Computed values

According to r2SCAN+rVV10, RbAuSeS₂ (space group C2/c) has an E_hull of 32 meV/atom, a cohesive energy Ec of 3.23 eV/atom, a density of 5.14 g/cm^3 and a formation energy with SOC of -0.522 eV/atom. According to r2SCAN+rVV10, HfBi (space group Pmmn) has a ρλ product along the least favorable axis of 71.1 ×10⁻¹⁶ Ω m². At the DFT (r2SCAN) level, MgPd₂In (space group Cmcm) shows a hyperbolic spectral bandwidth Δ(ħω) of 0.00 eV and a mean ε2 over 800–2500 nm (interband only, no Drude term) of 15. At the r2SCAN+rVV10 level, Ba₂PtIn (space group Cm) shows an average partial charge on barium by Bader partitioning of 0.91 e, an average partial charge on platinum by Bader partitioning of -1.54 e and an average partial charge on indium by Bader partitioning of -0.27 e. According to hybrid DFT (HSE06), K₂GeTe₃O₁₂ (space group R3̄m) has a computed band gap of 2.69 eV. According to DFT (r2SCAN), LaMgSn (space group P6₃/mmc) has a wavelength of the reflectance dip of 550 nm and a reflectivity at the dip of 42 %. According to r2SCAN+rVV10, RbTbSnBr₆ (space group P312) has an average volume per atom of 38.1 A^3/atom. According to DFT (r2SCAN), Mg4CuAu3 (space group R-3m) has a mean Mg Bader volume of 5.7 Å^3, a mean Cu Bader volume of 21.1 Å^3 and a mean Au Bader volume of 30.6 Å^3. At the hybrid DFT (HSE06) level, C22H24N2O18 (space group P-1) shows a computed band gap of 4.15 eV. At the r2SCAN+rVV10 level, Sr2Ag3InSb4 (space group P-4m2) shows an average volume per atom of 27.3 A^3/atom. According to DFT (r2SCAN), Sc2TiRu5Si2 (space group P4/mbm) has a mean ε2 over 800–2500 nm (interband only, no Drude term) of 18. According to DFT (r2SCAN), TaNb₁₄Rh (space group Cmmm) has a 5d orbital population per Ta atom (occupied states) of 4.0, a centroid of the occupied Ta 5d PDOS (EF = 0) of -1.71 eV, a 4d orbital population per Nb atom (occupied states) of 4.2, a centroid of the occupied Nb 4d PDOS (EF = 0) of -1.73 eV, a 4d orbital population per Rh atom (occupied states) of 8.1 and a centroid of the occupied Rh 4d PDOS (EF = 0) of -3.13 eV. At the r2SCAN+rVV10 level, CsRbMoSe₄ (space group P2₁/m) shows a mean Cs Bader volume of 38.1 Å^3, a mean Rb Bader volume of 27.7 Å^3, a mean Mo Bader volume of 16.4 Å^3 and a mean Se Bader volume of 39.6 Å^3. According to DFT (r2SCAN), Pr₂ZnPdO₆ (space group P2₁/c) has a CBM effective mass of 1.60 m0. At the DFT (r2SCAN) level, V₃MoRu₂ (space group P4/mmm) shows a color coordinate L* of 82, an a* of 0.00, a yellowness (b*) of -1 and a C* of 1. According to DFT (r2SCAN), Hf₂MoB₂ (space group P4/mbm) has a color coordinate L* of 71, an a* of 8, a yellowness (b*) of -1 and a C* of 8.